Compound  Space group  System  Functional  Remark  Surface energy [J/m2]
TiNi2Cu  P4/mmm  (110) surface, 8.6 Å film  DFT (PBEsol)  -  1.86
WRh2  I41/amd  (001) slab, 17.2 Å slab  DFT (PBEsol)  -  3.46
BaVAs2O8  C2/m  (100) surface, 8.2 Å film  r2SCAN meta-GGA  -  0.79
HfTi2N  Cmmm  (100) surface, 9.1 Å film  r²SCAN+SOC  -  2.06
rubidium hexafluorobismuthate  R-3  (11-20) slab, 3.9 Å slab  TM  doubtful: it includes the strain energy of another functional's geometry  0.17
Sc5ZrRh4  P4/mmm  (110) slab, 6.8 Å slab  DFT-LDA  doubtful: it includes the strain energy of another functional's geometry  1.88
Ti6VRh5  Cmmm  (010) slab, 19.3 Å slab  MACE-MPA-0 (machine-learned potential)  -  1.85
aluminum monoxycarbide  I-42d  (110) slab, 9.4 Å slab  LAK  doubtful: it includes the strain energy of another functional's geometry  2.01
Ni7Al  I4/mmm  (100) slab, 7.0 Å slab  PET-OMat-S (machine-learned potential)  -  2.36
Mo5Ag  C2/m  (100) surface, 7.7 Å film  PET-MAD-S 1.6 (machine-learned potential)  -  2.71
RbTlAu2I4  I222  (010) slab, 4.3 Å slab  r2SCAN meta-GGA  -  0.12
Hf2CoAu  P21/m  (010) slab, 8.3 Å slab  HSE06 hybrid DFT  doubtful: it includes the strain energy of another functional's geometry  2.02
Ta2AlC  R3m  (11-20) slab, 9.2 Å slab  r2SCAN meta-GGA  -  2.95
Hf5N4  R-3m  (10-11) slab, 5.5 Å slab  PET-OMAD-S (machine-learned potential)  doubtful: the cells may differ in a second way, such as a distortion that only some of them made, so their differences needn't come from the stated change  2.34
Ga5NPAs3  Cm  (010) slab, 3.8 Å slab  DFT (PBEsol)  -  0.52
BaPtIn3  P4/nmm  (100) slab, 7.2 Å slab  HSE12s  doubtful: it includes the strain energy of another functional's geometry  0.72